Task: estimate the r2SCAN meta-GGA result for an O atom (bonded to 1 Ga and 2 Zn; 3.82 Å from the defect) at an O vacancy (charge +2; the missing O was bonded to 1 Ga and 3 Zn; nearest metals Ga at 2.1 Å, Zn at 2.4 Å, Zn at 2.4 Å, Zn at 2.6 Å and Zn at 3.3 Å) in amorphous Ga-Zn-O with Ga:Zn = 1:2 (remark: not checked against measurements; a learned potential made the glass; includes a lasting rearrangement of the glass; without the cell's charged background, about 0.2 eV higher per unit of positive charge; with the core hole its sign may differ).
Answer: O 1s BE shift (initial state only) vs. mean O BE of the defect-free film -0.48 eV and initial-state oxygen 1s core-electron binding energy minus that of the same atom without the defect 0.32 eV

Task: estimate the r2SCAN meta-GGA result for an O atom (neighbours In at 2.03 Å (which has 6 O), In at 2.08 Å (5 O), In at 2.08 Å (6 O)) in amorphous In-Ga-Zn oxide (In:Ga:Zn = 2:1:3) (defect-free, quenched sample 4) (remark: not checked against measurements; a learned potential made the glass).
Answer: O 1s BE shift (initial state only) vs. mean O BE of the defect-free film -0.52 eV

Q: What does r2SCAN meta-GGA give for an O atom (bonded to 2 In and 1 Ga; 3.77 Å from the defect) at interstitial H (charge -1; as H on metal; nearest metals In at 1.8 Å, Ga at 2.5 Å, Ga at 2.8 Å, Ga at 2.9 Å and Ga at 3.0 Å) in amorphous In-Ga oxide (In:Ga = 2:1) (remark: not checked against measurements; a learned potential made the glass; usually not the lowest form at this charge; includes a lasting rearrangement of the glass; without the cell's charged background, about 0.2 eV higher per unit of positive charge; with the core hole its sign may differ)?
A: The O 1s BE shift (initial state only) vs. mean O BE of the defect-free film is -0.35 eV and the initial-state oxygen 1s core-electron binding energy minus that of the same atom without the defect is 0.09 eV.

Q: What does r2SCAN meta-GGA give for an O atom (bonded to 4 In; 3.10 Å from the defect) at an O vacancy holding one H (charge -1; as H on metal; the missing O was bonded to 4 In; nearest metals In at 1.9 Å, In at 1.9 Å, In at 2.2 Å, In at 2.7 Å and In at 3.9 Å) in amorphous In-Ga-Zn oxide (In:Ga:Zn = 4:1:1) (remark: not checked against measurements; a learned potential made the glass; it may ionize in a larger cell; metals trap two of the electrons, and in HSE06 such forms are almost never as stable as charge +1; without the cell's charged background, about 0.2 eV higher per unit of positive charge; with the core hole its sign may differ)?
A: The O 1s BE shift (initial state only) vs. mean O BE of the defect-free film is 0.12 eV and the initial-state oxygen 1s core-electron binding energy minus that of the same atom without the defect is 0.06 eV.

Q: What does r2SCAN meta-GGA give for an O atom (bonded to 3 Ga; 3.82 Å from the defect) at interstitial H (charge -1; as H on metal; nearest metals Zn at 1.7 Å, In at 1.8 Å, In at 2.6 Å, In at 3.3 Å and Ga at 3.7 Å) in amorphous 3:2:1 indium-gallium-zinc oxide (remark: not checked against measurements; a learned potential made the glass; usually not the lowest form at this charge; without the cell's charged background, about 0.2 eV higher per unit of positive charge; with the core hole its sign may differ)?
A: The O 1s BE shift (initial state only) vs. mean O BE of the defect-free film is 0.90 eV and the initial-state oxygen 1s core-electron binding energy minus that of the same atom without the defect is 0.13 eV.

Task: estimate the r2SCAN meta-GGA result for an O atom (bonded to 2 Ga and 1 Zn; 3.09 Å from the defect) at an O vacancy with one H 2.2 Å away (charge -1; as H on metal; the missing O was bonded to 1 Ga and 2 Zn; the metals nearest to the vacant site are Zn at 1.6 Å, Ga at 1.7 Å, Zn at 1.7 Å, Zn at 2.7 Å and Zn at 3.3 Å) in amorphous InGaZnO4 (remark: not checked against measurements; a learned potential made the glass; it may ionize in a larger cell; metals trap two of the electrons, and in HSE06 such forms are almost never as stable as charge +1; without the cell's charged background, about 0.2 eV higher per unit of positive charge; with the core hole its sign may differ).
Answer: O 1s BE shift (initial state only) vs. mean O BE of the defect-free film -0.08 eV and initial-state oxygen 1s core-electron binding energy minus that of the same atom without the defect -0.46 eV

Task: estimate the r2SCAN meta-GGA result for an O atom (bonded to 3 Ga; to 4 Ga without the defect; 3.52 Å from the defect) at interstitial H (charge +1; as a hydroxyl; nearest metals Ga at 2.3 Å, Ga at 2.4 Å, Ga at 2.6 Å, Zn at 2.6 Å and Ga at 3.1 Å) in amorphous Ga-Zn-O with Ga:Zn = 5:1 (remark: not checked against measurements; a learned potential made the glass; without the cell's charged background, about 0.2 eV higher per unit of positive charge; with the core hole its sign may differ).
Answer: O 1s BE shift (initial state only) vs. mean O BE of the defect-free film 0.12 eV and initial-state oxygen 1s core-electron binding energy minus that of the same atom without the defect 0.29 eV

Task: estimate the r2SCAN meta-GGA result for an O atom (bonded to 3 In; 2.76 Å from the defect) at an O vacancy (charge 0; the missing O was bonded to 1 In and 2 Ga; nearest metals In at 1.4 Å, Ga at 1.8 Å, Ga at 2.3 Å, In at 3.5 Å and In at 3.5 Å) in amorphous 3:1:1 indium-gallium-zinc oxide (remark: not checked against measurements; a learned potential made the glass; it may ionize in a larger cell; with the core hole its sign may differ).
Answer: O 1s BE shift (initial state only) vs. mean O BE of the defect-free film -0.73 eV and initial-state oxygen 1s core-electron binding energy minus that of the same atom without the defect 0.20 eV

Q: What does r2SCAN meta-GGA give for an O atom (bonded to 4 Zn; 3.77 Å from the defect) at an O vacancy holding one H (charge -1; as H on metal; the missing O was bonded to 2 In and 2 Zn; nearest metals Zn at 1.9 Å, In at 2.1 Å, Zn at 2.7 Å, In at 3.0 Å and Ga at 3.2 Å) in amorphous 1:1:2 indium-gallium-zinc oxide (remark: not checked against measurements; a learned potential made the glass; metals trap two of the electrons, and in HSE06 such forms are almost never as stable as charge +1; without the cell's charged background, about 0.2 eV higher per unit of positive charge; with the core hole its sign may differ)?
A: The O 1s BE shift (initial state only) vs. mean O BE of the defect-free film is 0.29 eV and the initial-state oxygen 1s core-electron binding energy minus that of the same atom without the defect is 0.02 eV.

Task: estimate the r2SCAN meta-GGA result for an O atom (bonded to 3 Ga; 2.01 Å from the defect) at interstitial H (charge +1; as a hydroxyl; nearest metals Ga at 2.3 Å, Ga at 2.6 Å, In at 2.7 Å, Zn at 3.0 Å and Ga at 3.2 Å) in amorphous 1:4:1 indium-gallium-zinc oxide (remark: not checked against measurements; a learned potential made the glass; without the cell's charged background, about 0.2 eV higher per unit of positive charge; with the core hole its sign may differ).
Answer: O 1s BE shift (initial state only) vs. mean O BE of the defect-free film 1.05 eV and initial-state oxygen 1s core-electron binding energy minus that of the same atom without the defect 0.37 eV

Q: What does r2SCAN meta-GGA give for an O atom (bonded to 1 Ga and 2 Zn; 3.74 Å from the defect) at interstitial H (charge +1; as a hydroxyl; nearest metals Zn at 2.4 Å, Zn at 2.4 Å, Zn at 2.6 Å, Ga at 2.8 Å and Zn at 2.8 Å) in amorphous 1:3:6 indium-gallium-zinc oxide (remark: not checked against measurements; a learned potential made the glass; includes a lasting rearrangement of the glass; without the cell's charged background, about 0.2 eV higher per unit of positive charge; with the core hole its sign may differ)?
A: The O 1s BE shift (initial state only) vs. mean O BE of the defect-free film is -0.18 eV and the initial-state oxygen 1s core-electron binding energy minus that of the same atom without the defect is 0.40 eV.

Q: What does r2SCAN meta-GGA give for an O atom (bonded to 2 In and 1 Zn; 1.90 Å from the defect) at interstitial H (charge +1; as a hydroxyl; nearest metals Zn at 2.5 Å, Zn at 2.5 Å, In at 2.6 Å, In at 2.7 Å and In at 2.8 Å) in amorphous 1:3:2 indium-gallium-zinc oxide (remark: not checked against measurements; a learned potential made the glass; without the cell's charged background, about 0.2 eV higher per unit of positive charge; with the core hole its sign may differ)?
A: The O 1s BE shift (initial state only) vs. mean O BE of the defect-free film is 0.16 eV and the initial-state oxygen 1s core-electron binding energy minus that of the same atom without the defect is 0.39 eV.

Q: What does r2SCAN meta-GGA give for an O atom (bonded to 4 Zn; 3.97 Å from the defect) at interstitial H (charge +1; as a hydroxyl; nearest metals Zn at 2.3 Å, Zn at 2.4 Å, Zn at 2.5 Å, Zn at 2.5 Å and Zn at 2.8 Å) in amorphous In-Zn oxide (In:Zn = 1:5) (remark: not checked against measurements; a learned potential made the glass; without the cell's charged background, about 0.2 eV higher per unit of positive charge; with the core hole its sign may differ)?
A: The O 1s BE shift (initial state only) vs. mean O BE of the defect-free film is 0.02 eV and the initial-state oxygen 1s core-electron binding energy minus that of the same atom without the defect is -0.05 eV.

Task: estimate the r2SCAN meta-GGA result for an O atom (bonded to 1 Ga and 2 Zn; 2.72 Å from the defect) at interstitial H (charge +1; as a hydroxyl; nearest metals Zn at 2.5 Å, Ga at 2.5 Å, Zn at 2.5 Å, Zn at 2.6 Å and Ga at 2.8 Å) in amorphous Ga-Zn oxide (Ga:Zn = 1:1) (remark: not checked against measurements; a learned potential made the glass; includes a lasting rearrangement of the glass; without the cell's charged background, about 0.2 eV higher per unit of positive charge; with the core hole its sign may differ).
Answer: O 1s BE shift (initial state only) vs. mean O BE of the defect-free film -0.55 eV and initial-state oxygen 1s core-electron binding energy minus that of the same atom without the defect -0.07 eV

Q: What does r2SCAN meta-GGA give for an O atom (bonded to 1 In and 2 Ga; 3.23 Å from the defect) at interstitial H (charge -1; as H on metal; nearest metals Ga at 1.7 Å, In at 1.9 Å, In at 2.4 Å, Ga at 2.9 Å and Ga at 3.4 Å) in amorphous In-Ga-O with In:Ga = 1:2 (remark: not checked against measurements; a learned potential made the glass; usually not the lowest form at this charge; without the cell's charged background, about 0.2 eV higher per unit of positive charge; with the core hole its sign may differ)?
A: The O 1s BE shift (initial state only) vs. mean O BE of the defect-free film is -0.03 eV and the initial-state oxygen 1s core-electron binding energy minus that of the same atom without the defect is -0.04 eV.

Task: estimate the r2SCAN meta-GGA result for an O atom (bonded to 1 In and 2 Ga; 3.75 Å from the defect) at an O vacancy holding two H (charge +2; as one H on metal and a hydroxyl; the missing O was bonded to 2 In and 1 Ga; nearest metals Ga at 1.8 Å, In at 2.1 Å, In at 2.5 Å, Ga at 2.9 Å and Zn at 3.1 Å) in amorphous 2:3:1 indium-gallium-zinc oxide (remark: not checked against measurements; a learned potential made the glass; without the cell's charged background, about 0.2 eV higher per unit of positive charge; with the core hole its sign may differ).
Answer: O 1s BE shift (initial state only) vs. mean O BE of the defect-free film -0.40 eV and initial-state oxygen 1s core-electron binding energy minus that of the same atom without the defect 0.14 eV

Q: What does r2SCAN meta-GGA give for an O atom (neighbours Zn at 1.91 Å (which has 4 O), Zn at 1.99 Å (4 O), In at 2.09 Å (5 O), Zn at 2.13 Å (6 O); 3.18 Å from the defect) at an O vacancy holding one H (charge +1; as H on metal; the missing O was bonded to 1 In and 3 Zn; nearest metals Zn at 2.0 Å, In at 2.2 Å, Zn at 2.3 Å, In at 3.0 Å and Zn at 3.1 Å) in amorphous In-Zn-O with In:Zn = 1:1 (remark: not checked against measurements; a learned potential made the glass; includes a lasting rearrangement of the glass; without the cell's charged background, about 0.2 eV higher per unit of positive charge; with the core hole its sign may differ)?
A: The O 1s BE shift (initial state only) vs. mean O BE of the defect-free film is 0.00 eV and the initial-state oxygen 1s core-electron binding energy minus that of the same atom without the defect is 0.29 eV.

Q: What does r2SCAN meta-GGA give for an O atom (bonded to 2 In and 1 Ga; 3.45 Å from the defect) at an O vacancy (charge +2; the missing O was bonded to 3 Ga; nearest metals Ga at 2.2 Å, Ga at 2.2 Å, Ga at 2.8 Å, Ga at 2.9 Å and Ga at 3.5 Å) in amorphous In-Ga oxide (In:Ga = 1:1) (remark: not checked against measurements; a learned potential made the glass; without the cell's charged background, about 0.2 eV higher per unit of positive charge; with the core hole its sign may differ)?
A: The O 1s BE shift (initial state only) vs. mean O BE of the defect-free film is 0.17 eV and the initial-state oxygen 1s core-electron binding energy minus that of the same atom without the defect is 0.09 eV.

Task: estimate the r2SCAN meta-GGA result for an O atom (bonded to 3 Ga; 2.86 Å from the defect) (the lower in shift of 2 such) at interstitial H (charge +1; as a hydroxyl; nearest metals Ga at 2.3 Å, Ga at 2.4 Å, Ga at 2.4 Å, Ga at 2.5 Å and Ga at 2.9 Å) in amorphous Ga2O3 (remark: not checked against measurements; a learned potential made the glass; without the cell's charged background, about 0.2 eV higher per unit of positive charge; with the core hole its sign may differ).
Answer: O 1s BE shift (initial state only) vs. mean O BE of the defect-free film -0.05 eV and initial-state oxygen 1s core-electron binding energy minus that of the same atom without the defect 0.09 eV

Task: estimate the r2SCAN meta-GGA result for an O atom (bonded to 4 Zn; 3.44 Å from the defect) at an O vacancy (charge 0; the missing O was bonded to 4 Zn; nearest metals Zn at 1.6 Å, Zn at 1.9 Å, Zn at 1.9 Å, Zn at 3.0 Å and In at 3.6 Å) in amorphous 1:1:4 indium-gallium-zinc oxide (remark: not checked against measurements; a learned potential made the glass; with the core hole its sign may differ).
Answer: O 1s BE shift (initial state only) vs. mean O BE of the defect-free film -0.03 eV and initial-state oxygen 1s core-electron binding energy minus that of the same atom without the defect -0.17 eV

Q: What does r2SCAN meta-GGA give for an O atom (bonded to 3 In and 1 Zn; 3.84 Å from the defect) at interstitial H (charge +1; as a hydroxyl; nearest metals Ga at 2.4 Å, In at 2.6 Å, Zn at 2.9 Å, In at 3.1 Å and In at 3.2 Å) in amorphous 5:1:6 indium-gallium-zinc oxide (remark: not checked against measurements; a learned potential made the glass; without the cell's charged background, about 0.2 eV higher per unit of positive charge; with the core hole its sign may differ)?
A: The O 1s BE shift (initial state only) vs. mean O BE of the defect-free film is -0.31 eV and the initial-state oxygen 1s core-electron binding energy minus that of the same atom without the defect is 0.02 eV.

Q: What does r2SCAN meta-GGA give for an O atom (bonded to 3 Ga; 2.69 Å from the defect) at interstitial H (charge -1; as H on metal; nearest metals Ga at 1.6 Å, Ga at 2.3 Å, Ga at 2.4 Å, Ga at 2.9 Å and In at 3.2 Å) in amorphous In-Ga oxide (In:Ga = 1:5) (remark: not checked against measurements; a learned potential made the glass; usually not the lowest form at this charge; without the cell's charged background, about 0.2 eV higher per unit of positive charge; with the core hole its sign may differ)?
A: The O 1s BE shift (initial state only) vs. mean O BE of the defect-free film is 0.31 eV and the initial-state oxygen 1s core-electron binding energy minus that of the same atom without the defect is -0.04 eV.

Q: What does r2SCAN meta-GGA give for an O atom (bonded to 3 In and 1 Ga; to 2 In and 1 Ga without the defect; 3.50 Å from the defect) at an O vacancy holding two H (charge 0; as two H on metals; the missing O was bonded to 3 In and 1 Ga; nearest metals In at 2.1 Å, Ga at 2.2 Å, In at 2.3 Å, In at 2.4 Å and In at 3.3 Å) in amorphous In-Ga-O with In:Ga = 3:1 (remark: not checked against measurements; a learned potential made the glass; with the core hole its sign may differ)?
A: The O 1s BE shift (initial state only) vs. mean O BE of the defect-free film is 0.22 eV and the initial-state oxygen 1s core-electron binding energy minus that of the same atom without the defect is 0.13 eV.

Q: What does r2SCAN meta-GGA give for an O atom (bonded to 2 In and 2 Zn; 3.64 Å from the defect) at interstitial H (charge -1; as a hydroxyl; nearest metals Zn at 2.3 Å, Zn at 2.4 Å, In at 2.8 Å, Zn at 3.0 Å and In at 3.0 Å) in amorphous In-Zn oxide (In:Zn = 1:2) (remark: not checked against measurements; a learned potential made the glass; it may ionize in a larger cell; metals trap two of the electrons, and in HSE06 such forms are almost never as stable as charge +1; without the cell's charged background, about 0.2 eV higher per unit of positive charge; with the core hole its sign may differ)?
A: The O 1s BE shift (initial state only) vs. mean O BE of the defect-free film is 0.05 eV and the initial-state oxygen 1s core-electron binding energy minus that of the same atom without the defect is -0.38 eV.

Q: What does r2SCAN meta-GGA give for an O atom (bonded to 2 In and 1 Zn; to 2 In and 2 Zn without the defect; 2.19 Å from the defect) at an O vacancy (charge +2; the missing O was bonded to 2 In and 2 Zn; nearest metals In at 2.4 Å, In at 2.5 Å, Zn at 2.5 Å, Zn at 2.9 Å and Zn at 2.9 Å) in amorphous In-Zn-O with In:Zn = 1:3 (remark: not checked against measurements; a learned potential made the glass; without the cell's charged background, about 0.2 eV higher per unit of positive charge; with the core hole its sign may differ)?
A: The O 1s BE shift (initial state only) vs. mean O BE of the defect-free film is 0.28 eV and the initial-state oxygen 1s core-electron binding energy minus that of the same atom without the defect is 0.02 eV.

Task: estimate the r2SCAN meta-GGA result for an O atom (bonded to 3 In and 1 Zn; 2.56 Å from the defect) at an O vacancy (charge +2; the missing O was bonded to 2 In and 1 Zn; nearest metals Zn at 2.1 Å, In at 2.5 Å, In at 2.5 Å, Zn at 2.6 Å and In at 3.4 Å) in amorphous In-Zn-O with In:Zn = 5:1 (remark: not checked against measurements; a learned potential made the glass; without the cell's charged background, about 0.2 eV higher per unit of positive charge; with the core hole its sign may differ).
Answer: O 1s BE shift (initial state only) vs. mean O BE of the defect-free film 0.62 eV and initial-state oxygen 1s core-electron binding energy minus that of the same atom without the defect 0.38 eV

Q: What does r2SCAN meta-GGA give for an O atom (of a hydroxyl; neighbours Ga at 1.88 Å (which has 4 O), Ga at 1.93 Å (5 O); H at 0.973 Å; 0.97 Å from the defect) at interstitial H (charge +1; as a hydroxyl; nearest metals Ga at 2.5 Å, Ga at 2.6 Å, Ga at 2.7 Å, Zn at 2.9 Å and Ga at 2.9 Å) in amorphous Ga-Zn oxide (Ga:Zn = 2:1) (remark: not checked against measurements; a learned potential made the glass; includes a lasting rearrangement of the glass; without the cell's charged background, about 0.2 eV higher per unit of positive charge; with the core hole its sign may differ)?
A: The O 1s BE shift (initial state only) vs. mean O BE of the defect-free film is 0.88 eV and the initial-state oxygen 1s core-electron binding energy minus that of the same atom without the defect is 0.78 eV.

Q: What does r2SCAN meta-GGA give for an O atom (bonded to 1 In, 1 Ga and 1 Zn; 3.66 Å from the defect) at interstitial H (charge -1; as a hydroxyl; nearest metals Ga at 2.4 Å, Zn at 2.6 Å, In at 3.0 Å, Ga at 3.1 Å and Ga at 3.5 Å) in amorphous In-Ga-Zn oxide (In:Ga:Zn = 1:2:1) (remark: not checked against measurements; a learned potential made the glass; it may ionize in a larger cell; metals trap two of the electrons, and in HSE06 such forms are almost never as stable as charge +1; without the cell's charged background, about 0.2 eV higher per unit of positive charge; with the core hole its sign may differ)?
A: The O 1s BE shift (initial state only) vs. mean O BE of the defect-free film is -0.36 eV and the initial-state oxygen 1s core-electron binding energy minus that of the same atom without the defect is 0.01 eV.

Task: estimate the r2SCAN meta-GGA result for an O atom (bonded to 3 In and 1 Zn; 3.88 Å from the defect) at an O vacancy holding one H (charge -1; as H on metal; the missing O was bonded to 3 In and 1 Zn; nearest metals In at 1.8 Å, In at 2.1 Å, Zn at 2.2 Å, In at 2.3 Å and Ga at 3.2 Å) in amorphous In-Ga-Zn oxide (In:Ga:Zn = 2:1:1) (remark: not checked against measurements; a learned potential made the glass; it may ionize in a larger cell; metals trap two of the electrons, and in HSE06 such forms are almost never as stable as charge +1; without the cell's charged background, about 0.2 eV higher per unit of positive charge; with the core hole its sign may differ).
Answer: O 1s BE shift (initial state only) vs. mean O BE of the defect-free film -0.59 eV and initial-state oxygen 1s core-electron binding energy minus that of the same atom without the defect 0.02 eV

Q: What does r2SCAN meta-GGA give for an O atom (bonded to 3 In and 1 Zn; 3.20 Å from the defect) at an O vacancy (charge 0; the missing O was bonded to 3 In; nearest metals In at 1.7 Å, In at 2.3 Å, In at 2.5 Å, In at 3.0 Å and In at 3.2 Å) in amorphous In-Zn oxide (In:Zn = 2:1) (remark: not checked against measurements; a learned potential made the glass; the structure isn't a minimum in HSE06; with the core hole its sign may differ)?
A: The O 1s BE shift (initial state only) vs. mean O BE of the defect-free film is 0.03 eV and the initial-state oxygen 1s core-electron binding energy minus that of the same atom without the defect is 0.02 eV.

Q: What does r2SCAN meta-GGA give for an O atom (bonded to 3 In and 1 Ga; 3.14 Å from the defect) at interstitial H (charge -1; as H on metal; nearest metals In at 1.8 Å, Ga at 2.3 Å, In at 2.9 Å, In at 2.9 Å and In at 3.7 Å) in amorphous 10:1:1 indium-gallium-zinc oxide (remark: not checked against measurements; a learned potential made the glass; usually not the lowest form at this charge; without the cell's charged background, about 0.2 eV higher per unit of positive charge; with the core hole its sign may differ)?
A: The O 1s BE shift (initial state only) vs. mean O BE of the defect-free film is 0.28 eV and the initial-state oxygen 1s core-electron binding energy minus that of the same atom without the defect is -0.02 eV.